First-principles data

Within HSE06 on r²SCAN geometries, an O atom (bonded to 1 In and 3 Zn; 2.55 Å from the defect) at interstitial H (charge -1; as a hydroxyl; nearest metals Zn at 2.1 Å, Zn at 2.3 Å, Zn at 2.4 Å, In at 2.5 Å and In at 2.7 Å) in amorphous phase of In-Ga-Zn-O with 2:1:3 cation stoichiometry (remark: such values missed their lab check; a learned potential made the glass; the structure isn't a minimum in HSE06; metals trap two of the electrons, and in HSE06 such forms are almost never as stable as charge +1; includes a lasting rearrangement of the glass; the sign means little, as η is near 1) is found to have a ¹⁷O quadrupolar coupling constant C_Q of -3.49 MHz.
An O atom (bonded to 1 In and 2 Ga at 1.81 to 2.11 Å) in amorphous In-Ga-O with In:Ga = 1:2 (quenched, defect-free, sample ID 6) was studied in r²SCAN with semicore states (remark: such values missed their lab check; a learned potential made the glass), where its ¹⁷O quadrupolar coupling constant C_Q equals 5.58 MHz.
Ca on Hf's site next to interstitial H in monoclinic HfO2 (space group P21/c) (net spin 1 μB at charge -2 and 0 μB at charge -3, in a metastable form at charge -2) was studied in r2SCAN (remark: one charge is never the lowest (negative U); the pair isn't bound at some charges; such values missed their lab check), where its Franck–Condon energy E_FC in final charge state -2, from the ground-state geometry of initial charge state -3 equals 1.51 eV, its S_HR in charge state -2, from the geometry of charge state -3 equals 51, its ħΩ (charge -2, -2/-3 configuration coordinate) equals 26 meV, its Franck–Condon energy E_FC in final charge state -3, from the ground-state geometry of initial charge state -2 equals 2.11 eV, its S_HR in charge state -3, from the geometry of charge state -2 equals 57 and its ħΩ (charge -3, -2/-3 configuration coordinate) equals 34 meV.
Within harmonic transition-state theory on r²SCAN+rVV10//rev-vdW-DF2, the reaction Al(CH3CH(CH2)CH3)I2* → AlI2* + CH3CH(CH2)CH3* on Al/Cu-terminated θ-CuAl2(101) (remark: the same calculation in rev-vdW-DF2 missed its lab check on barriers) is found to have a log10 k_f(200 °C) in s⁻¹ of 4.6, a log10 k_f(300 °C) in s⁻¹ of 5.9, a log10 k_f(400 °C) in s⁻¹ of 6.9, a log10(k_rev/s⁻¹) at 300 °C, per site at unit coverages of 8.5 and a log10 of the fraction of gas-phase collisions with the surface that lead to reaction at 300 °C of 0.0.
A Zn atom (bonded to 4 O at 1.91 to 2.05 Å) in amorphous Ga-Zn-O with Ga:Zn = 2:1 (quenched, defect-free, sample ID 4) was studied in LAK on r²SCAN geometries (remark: such values missed their lab check; a learned potential made the glass; the sign means little, as η is near 1), where its nuclear quadrupole coupling constant C_Q of ⁶⁷Zn equals -16.2 MHz.
Within r2SCAN, a Ga atom (bonded to 4 O; 2.78 Å from the defect) at an O vacancy holding one H (charge +1; as H on metal; the missing O was bonded to 1 In and 2 Ga; nearest metals Ga at 1.6 Å, In at 2.5 Å, Ga at 2.8 Å, Ga at 2.8 Å and In at 3.2 Å) in amorphous phase of In-Ga-Zn-O with 2:3:1 cation stoichiometry (remark: such values missed their lab check; a learned potential made the glass; includes a lasting rearrangement of the glass) is found to have a nuclear quadrupole coupling constant C_Q of ⁷¹Ga of 17.7 MHz and a η (EFG) of 0.34.
interstitial O atom in the vicinity of the a-HfO2/a-InGa3Zn2O8 interface (at a depth of 3.1 Å in amorphous HfO2 from interface 1, bonded to 1 Hf + 2 O for q = +2 and to 4 Hf for q = -2) was studied in r2SCAN (remark: one site in one model; includes a wider rearrangement of the stack; the defect moves or rebonds away from this site; not converged with the cell's size; its depth differs with its charge; the same calculation in HSE06 missed its lab check), where its effective Hubbard correlation energy U of the defect at charge 0 equals 0.40 eV and its effective Hubbard correlation energy U of the defect at charge -1 equals -0.12 eV.
Within HSE06 + one-dimensional multiphonon theory, a defect pair of a substitutional aluminum impurity at the zirconium site and the hydrogen interstitial in HZO (space group Pc) (net spin moment: 1 μB for charge -1, 0 μB for charge -2, metastable defect configuration for charge -1) (remark: one charge is never the lowest (negative U); the host also self-traps holes; near or past the s-wave limit, so it only shows fast capture; depends on where the coupling is taken; such values missed their lab check badly, and real capture can be far faster) is found to have a hole capture cross-section σ_p at 300 K via direct multiphonon emission, defect charge q = -2 before capture of 1e-13 cm², a hole capture cross-section σ_p at 150 K via direct multiphonon emission, defect charge q = -2 before capture of 1.1e-13 cm², a hole capture cross-section σ_p at 450 K via direct multiphonon emission, defect charge q = -2 before capture of 1.1e-13 cm², a direct multiphonon hole capture coefficient at 300 K for the defect in charge state -2 of 7.4e-07 cm³/s and an E_a of the hole-capture cross-section σ_p(T) around 300 K (initial charge state q = -2) of 0.00 eV.
Within HSE06, a substitutional sulfur impurity at the oxygen site in rutile tin dioxide (net spin moment: 0 μB for charge +2, 1 μB for charge +1, metastable defect configuration for charge +2) (remark: one charge is never the lowest (negative U); a lower electronic state was found; one vibration describes it poorly; from an extrapolated curve; such values missed their lab check) is found to have a S_HR in charge state +1, from the geometry of charge state +2 of 89.
Within ωB97M-V//ωB97X-D3(BJ), the product complex for the gas-phase ligand-exchange reaction WBr5 + AlI3 → WBr4I + AlBrI2 (spin-1/2 state) (remark: not checked against measurements; strong spin-orbit coupling is left out) is found to have a H_rel (298 K, separated reactants as zero) of -101.9 kJ/mol.
Within PBEsol, zirconium interstitial migration in zinc-blende indium phosphide (space group F-43m) (path: the lowest for long-range travel, charge +4) (remark: the same calculation in r2SCAN missed its lab check) is found to have a lowest eigenvalue of the saddle-point elastic dipole tensor relative to the orientation-averaged ground state (positive for lattice expansion) of -5.0 eV, a second-largest eigenvalue of the migration dipole tensor P_sad − ⟨P_gs⟩, ground state averaged over its orientations, positive sign for dilation of 3.7 eV and a max. principal value of the migration dipole tensor, transition state minus orientational average of the ground state (> 0 for expansion) of 3.7 eV.
the reaction Co(tmeda)(C2H5)Cl* → Co(tmeda)Cl* + C2H5* on Co(0001) (tmeda: tetramethylethylenediamine) was studied in harmonic transition-state theory on optB88-vdW//rev-vdW-DF2 (remark: the same calculation in rev-vdW-DF2 missed its lab check on barriers; a pose with a barely broken bond is lower; the path may rise further; the barrier may be far too high, as the path may not begin at the reactant's lowest pose; only an estimate, as no saddle converged), where its log10(k_rev/s⁻¹) at 300 °C, per site at unit coverages equals -3.4.
Within rev-vdW-DF2//r²SCAN+rVV10, the reaction O-H* + AlMe3 → O-AlMe2* + CH4 (first ligand exchange) on bixbyite Y2O3(111) with a bridging hydroxyl coverage of 3.1 OH/nm² (slab model with a 1.94 nm² lateral cell) (remark: not checked against measurements) is found to have an E_ads before reaction (negative = bound) of -2.38 eV, a reaction energy ΔE, separated reactants → separated products of -1.84 eV, an energy change from the separated reactants to the separated products, at the energetically preferred site found of -2.54 eV, a reaction energy to the adsorbed product state, referenced to the separated reactants, before desorption of -2.00 eV and a product desorption energy of 0.16 eV.
Within r2SCAN, Ti solute at the Σ5(310)[001] STGB in bcc W (0.79 nm² per solute atom) (remark: not checked against measurements) is found to have a surface segregation energy from a substitutional site in bulk W, solute at its most stable site on either fracture surface (negative if bound) of -0.84 eV.
Within r²SCAN+rVV10, a gain peak (mostly the C-H stretch of CH bonded to two C and Ru) in the infrared difference spectrum (after less before, reacting groups only, field normal to the surface, 20 cm-1 line width) of the step RuCp2 → Ru(C5H5)* + C5H5* on bare Rh(111) (1.0 nm² cell) (remark: not checked against measurements; the product may have lower forms) is found to have an infrared intensity per cell of a single line as high as the gain peak of 2.0 km/mol.
A Ga atom (bonded to 4 O; 2.76 Å from the defect) at an O vacancy (charge +2; the missing O was bonded to 3 Ga; nearest metals Ga at 2.2 Å, Ga at 2.2 Å, Ga at 2.8 Å, Ga at 2.9 Å and Ga at 3.5 Å) in amorphous In-Ga-O with In:Ga = 1:1 was studied in r2SCAN (remark: not checked against measurements; a learned potential made the glass; without the cell's charged background, about 0.2 eV higher per unit of positive charge; with the core hole its sign may differ), where its initial-state ΔBE(Ga 1s) vs. the Ga mean in the defect-free film equals 0.40 eV and its initial-state gallium 1s core-electron binding energy minus that of the same atom without the defect equals 0.22 eV.
Within rev-vdW-DF2, Al(N(CH3)2)I2* ⟶ AlI2* + N(CH3)2* over the Al termination of D023-type ZrAl3(110) is found to have a breaking Al-N bond distance at the TS of 3.10 Å, a modulus of the imaginary harmonic frequency of the transition structure on a rigid slab of 114 cm-1, a net Bader charge on the adsorbate in the activated complex of -1.40 e and a zero-point energy contribution to the forward activation barrier of -0.05 eV.
Within optB88-vdW//rev-vdW-DF2, the reaction RuCp2* → Ru(cyclo[CCHCHCHCH])(Cp)* + H* on Al-terminated RuAl(100) precovered with 14.9 Al per nm² (slab area 1.61 × 10⁻¹⁴ cm² per cell) (remark: the same calculation in rev-vdW-DF2 missed its lab check on clean surfaces' barriers; the layer is metastable; DFT didn't follow the whole path) is found to have a transition-state level on the energy profile, with the gas-phase reactant as zero of 0.23 eV.
Within RPBE ΔSCF on r²SCAN+rVV10 geometries, an F atom (bonded to C; F-C 1.35 Å; one of 2 alike) of intact adsorbed hexafluorobutadiene on pristine copper (111) substrate (adsorbed at an areal density of 1.14/nm²) (remark: not checked against measurements) is found to have a ΔE_B(F 1s) + Φ(adsorbate-free surface), relative to gaseous C4F6 F bonded to C at 1.35 Å of -2.33 eV.
An In atom (bonded to 6 O; 3.30 Å from the defect) at interstitial H (charge -1; as H on metal; nearest metals Ga at 1.6 Å, In at 2.9 Å, In at 3.1 Å, Zn at 3.2 Å and In at 3.3 Å) in amorphous phase of In-Ga-Zn-O with 10:1:1 cation stoichiometry was studied in r2SCAN (remark: such values missed their lab check, which had only other elements; a learned potential made the glass; the structure isn't a minimum in HSE06; usually not the lowest form at this charge), where its ¹¹⁵In quadrupole coupling C_Q (eQV_zz/h) equals -218 MHz and its η (EFG) equals 0.12.
Sb on Nb's site in Nb2N (space group P-31m) was studied in optB86b-vdW on r²SCAN geometries (remark: not checked against measurements), where its heat of solution of antimony (references: bulk Sb and bulk Nb) equals 3.76 eV.
Within r²SCAN+rVV10, WS2 (space group P63/mmc) (2H polytype, in tension along [2-1-10], other stresses relaxed) (remark: the structure may change to another form before the highest stress) is found to have a gap between the layers (at 17.2% tensile strain) of 2.971 Å, a gap between the layers (at 17.5% tensile strain) of 2.948 Å, a gap between the layers (at 17.8% tensile strain) of 2.957 Å, a gap between the layers (at 18.1% tensile strain) of 2.956 Å, a gap between the layers (at 18.8% tensile strain) of 2.959 Å and a gap between the layers (at 19.4% tensile strain) of 2.957 Å.
Within RPBE, Li segregant at the N-terminated Cu(111)/TiN(111) coincidence interface (1 solute per 0.66 nm², 4:3 surface unit cell match, twist angle 30°, TiN strain -2.4% and -2.4%) (remark: not checked against measurements; an idealized interface, with no sites tried inside the TiN) is found to have a min E_seg vs. substitutional solute in bulk Cu (E_seg < 0: segregation favored) of -1.10 eV.
*SiClI2 → *SiI2 + *Cl on Mo5Si3(110) (Si-terminated) was studied in RPBE//rev-vdW-DF2 (remark: not checked against measurements), where its ΔE_rxn (species adsorbed separately) equals -1.07 eV.
polar orthorhombic (Pca21) HfO2 with Er on 6.25% of the cation sites and compensating vacancies on 1.56% of the O sites ((111) film, +2% biaxial strain, Hf30Er2O63 SQS cell, homogeneous polarization switching with polar and spacer layers interchanged) was studied in HSE06 on r²SCAN+rVV10 geometries (remark: not checked against measurements; may be too low, as this method's own top may lie elsewhere; another path to the same state is lower), where its switching barrier E_b equals 41.1 meV per formula unit.
Within HISS, a defect pair of a substitutional silicon impurity at the arsenic site and a gallium-site vacancy in cubic gallium arsenide (spin magnetic moments of 1 and 0 μB in charge states -1 and -2, respectively) (remark: one charge is never the lowest (negative U); such barriers missed their lab check, and real ones can be far lower) is found to have a nonradiative electron capture barrier in the Marcus approximation, charge state -1 before capture of 0.62 eV and a Marcus activation energy for hole capture by the defect in charge state -2 of 0.11 eV.
Within HSE06, N on C's site next to Si on C's site in 4H-SiC (space group P63mc) (4H polytype, charge 0, spin 1/2, on the hexagonal site of C and the quasi-cubic site of C, about Cs symmetry, nucleus: C with 4 Si at 1.87 to 1.91 Å, 3.53 Å from the atom with the most spin, mean of 2 alike) (remark: this charge is never the stable one) is found to have an isotropic ¹³C hyperfine coupling constant of 19.6 MHz, an anisotropic ¹³C HFC A_aniso (A∥ = A_iso + 2A_aniso) of 0.22 MHz, a ∫(ρ↑ − ρ↓) dV over the atom's Voronoi cell of 0.004 electrons, a s contribution to the site's PAW-sphere spin magnetisation of 0.003 electrons and a net p-electron spin within the atom's projector augmented-wave sphere of -0.001 electrons.
An O atom (bonded to 1 In, 1 Ga and 1 Zn; 3.24 Å from the defect) at an O vacancy (charge +2; the missing O was bonded to 1 In and 2 Ga; nearest metals In at 2.4 Å, Ga at 2.4 Å, Zn at 2.7 Å, Zn at 2.8 Å and Zn at 3.0 Å) in amorphous phase of In-Ga-Zn-O with 1:2:1 cation stoichiometry was studied in LAK on r²SCAN geometries (remark: such values missed their lab check; a learned potential made the glass), where its ¹⁷O quadrupolar coupling constant C_Q equals -3.73 MHz.
hydroxylated α-Al2O3(1-102), with 4.1 terminal OH and 4.1 bridging OH per nm², after adsorbing 3.3 HCl per nm² (periodic surface cell, 1.22 nm² in area) was studied in r²SCAN+rVV10 (remark: the starting surface has a lower form), where its mean net atomic charge (Bader) before modification, surface Al that gains 1 added Cl neighbours equals 2.58 e, its mean atoms-in-molecules (AIM) Bader charge after the modification for surface Al having 1 added Cl in its coordination shell equals 2.58 e, its mean Al–O back-bond length before modification, for back bonds that stay intact, surface Al bonded to 1 of the added Cl equals 1.863 Å and its ⟨d(Al–O)⟩ of the intact back bonds after modification for surface Al bonded to 1 of the added Cl atoms equals 1.913 Å.
A surface Mo atom (bonded to 10 Mo, and to 4 C of the adsorbate; 0.2 Å above the adsorbate-free surface's top heavy atom) beside intact adsorbed CpH on pristine molybdenum (110) substrate (adsorbed at an areal density of 0.89/nm²) was studied in r²SCAN on r²SCAN+rVV10 geometries, where its ground-state Bader charge of Mo equals 0.44 e and its net Bader charge of the core-ionized molybdenum atom, core-hole charge included equals -0.02 e.
polar orthorhombic (Pca21) Hf0.5Zr0.5O2 with Be on 3.12% of the cation sites and compensating vacancies on 1.56% of the O sites ((001) epitaxial film, biaxial strain of -2%, alloy modelled by one Zr16Hf15BeO63 SQS, spatially uniform switching by oxygen transit through the metal planes, via Pbcm) was studied in HSE06 on r²SCAN+rVV10 geometries (remark: not checked against measurements), where its switching barrier E_b equals 144.6 meV per formula unit.
The B-O pair (interstitial B and interstitial O) in Ru (space group P63/mmc) (96-site supercell, 1.55 Å apart, sharing 3 host neighbours, B beside 6 Ru, O beside 4 Ru) was studied in r2SCAN, where its relaxation volume change ΔV_rel on pairing equals -0.5 Å^3, its largest displacement among the host lattice atoms equals 0.44 Å, its net Bader charge of boron equals 0.36 e, its shortest boron-ruthenium distance equals 2.03 Å, its net Bader charge of oxygen equals -1.19 e and its shortest oxygen-ruthenium distance equals 1.93 Å.